## baddeleyite-type hafnium(IV) oxide, hydrogen interstitial defect neighboring a missing oxygen atom, charge +1, at a 3-fold site of O, C1 symmetry, local vibrational mode: the highest of 2
r2SCAN meta-GGA results
remark: the H fills the vacancy
H→D isotope shift of the defect's harmonic vibrational frequency: -381.0 cm-1
harmonic frequency ratio r = ω(H)/ω(D) for deuterium substitution of the defect's hydrogen: 1.394

## diamond cubic elemental silicon (space group Fd-3m), oxygen interstitial defect neighboring an oxygen interstitial defect, charge 0, Cs symmetry, local vibrational mode: the 3rd highest of 4
r2SCAN meta-GGA results
change in harmonic vibrational wavenumber when oxygen-18 replaces both oxygen-16 atoms of the defect: -10.8 cm-1